As2InSe4Cl in C2/m by DFT-LDA → theoretical Eg 0.71 eV
Hf4MoWPb2 in P4/mmm, +3% biaxial strain in the (100) plane by HSE → theoretical Eg 0.00 eV